Calculated properties

According to r2SCAN, FeNi4 in I4/m has a bulk modulus of 210 GPa. According to r2SCAN, GeNi8Si7 in P-1 has a bulk modulus of 176 GPa. At the r2SCAN+U level, GeV3O9 in P-1 shows a bulk modulus of 36 GPa. At the r2SCAN level, B2Fe2Gd in I4/mmm shows a bulk modulus of 139 GPa. At the r2SCAN+U level, NiO3Th in Pnma shows a bulk modulus of 178 GPa. According to r2SCAN, Cu4Se4Zr in P-43m has a bulk modulus of 69 GPa. At the r2SCAN level, AlCrO6Sb in P42nm shows a bulk modulus of 236 GPa. According to r2SCAN+rVV10, Cs2K4Co2O5 in P42/mnm has a bulk modulus of 43 GPa. At the r2SCAN level, HfWTc2 in Fm-3m shows a bulk modulus of 261 GPa. According to r2SCAN+U+rVV10, MnVOF5·4H2O in P21 has a bulk modulus of 22 GPa. According to r2SCAN, AgCd8Mg2 in P4/mmm has a bulk modulus of 55 GPa. At the r2SCAN level, AgLaNb2O7 in I-4m2 shows a bulk modulus of 109 GPa. At the r2SCAN level, As2O6Sr3 in P-1 shows a bulk modulus of 59 GPa. According to r2SCAN+rVV10, AgIIn2Te3 in P1 has a bulk modulus of 24 GPa. According to r2SCAN, NbNi15Sb4 in C2/m has a bulk modulus of 194 GPa. At the r2SCAN level, ScCu4Hg in F-43m shows a bulk modulus of 132 GPa. According to r2SCAN, CaMoO6Sr2 in P21/c has a bulk modulus of 126 GPa. At the r2SCAN level, B2BeRh5Sc2 in P4/mbm shows a bulk modulus of 209 GPa. At the r2SCAN+rVV10 level, CeF7Zr in P21 shows a bulk modulus of 27 GPa. At the r2SCAN level, Ca2PbSiN4 in I-42m shows a bulk modulus of 114 GPa. According to r2SCAN, Cr4Cu3Te8 in Imm2 has a bulk modulus of 62 GPa. At the r2SCAN level, Ni2Sc3Si3 in Cmcm shows a bulk modulus of 130 GPa. At the r2SCAN level, ZrIrAs in Pnma shows a bulk modulus of 207 GPa. At the r2SCAN+U level, VO(SeO3) in P21/c shows a bulk modulus of 61 GPa.